Simulation summary

Within rev-vdW-DF2, solid Ru(C7H9O2)3 (C7H9O2 has SMILES CC(=O)C1=C([O-])CCC1) (molecular crystal, space group P21/c, 4 formula units per primitive cell, hypothetical packing copied from the Al analogue) (remark: this method missed its lab check on differences between like compounds; this functional's sublimation energies depend on the pseudopotentials) is found to have a vibrationless sublimation energy Δ_subE at 0 K of 189.6 kJ mol⁻¹, a sublimation enthalpy at 298 K, estimated as the static lattice energy magnitude minus 2RT of 184.7 kJ mol⁻¹, a negative of the intermolecular lattice energy of 196.9 kJ mol⁻¹ and a single-molecule energy change on optimisation in vacuo from the solid-state geometry of -7.3 kJ mol⁻¹.